Simulation summary

When the reaction Si-H* + MoCl5 → Si-Cl* + MoHCl4 (ligand's swap with surface hydrogen) on Si(100)-(2×1), with one H on each dimer atom (1.18 nm² cell) is calculated with transition-state theory on rev-vdW-DF2//r2SCAN+rVV10 (remark: not checked against measurements), the log10 of the number of barrier crossings per second per free site from the gas at 1 Torr, 100 °C is 0.3, the log10 of the number of barrier crossings per second per free site from the gas at 1 Torr, 200 °C is 0.2, the log10 of the number of barrier crossings per second per free site from the gas at 1 Torr, 300 °C is 0.2, the log10 of the number of barrier crossings per second per free site from the gas at 1 Torr, 400 °C is 0.2, the log₁₀ of the first-order rate constant for reaction from the adsorbed state, in s⁻¹, at 100 °C is 3.6 and the log₁₀ of the first-order rate constant for reaction from the adsorbed state, in s⁻¹, at 200 °C is 5.4.
We ran transition-state theory on ωB97M-V//r2SCAN+rVV10 with a CCSD(T) cluster correction on the ligand transfer F* + AlCl(CH3)2 → Cl* + AlF(CH3)2, which hands Cl to a top Si atom (originally bonded to 3 O and 1 F) on a-SiO2 with 4.1 F/nm² (1.45 nm² surface cell) (remark: r2SCAN+rVV10 missed its lab check on barriers; a higher saddle may lie on the way; one patch of a glass that a learned potential made; the products lie above the transition state) and found that its common logarithm of the reaction frequency per free site in s⁻¹ at 150 °C, gas supplied at 1 Torr is -5.5, its common logarithm of the reaction frequency per free site in s⁻¹ at 250 °C, gas supplied at 1 Torr is -4.5, its common logarithm of the reaction frequency per free site in s⁻¹ at 350 °C, gas supplied at 1 Torr is -3.7, its log10 of the first-order rate constant in s⁻¹ for reaction of the adsorbed reactant at 150 °C is -2.0, its log10 of the first-order rate constant in s⁻¹ for reaction of the adsorbed reactant at 250 °C is 0.7 and its log10 of the first-order rate constant in s⁻¹ for reaction of the adsorbed reactant at 350 °C is 2.5.